Calculated properties

formula & symmetry & functional & remark & effective mass of electrons [m_e] \\
\hline
Sc$_2$CoIrO$_6$ & C2/m & optB88-vdW & doubtful & 2.93 \\
Mg$_3$SiGe$_2$N$_6$ & C2/m & LDA & doubtful & 0.43 \\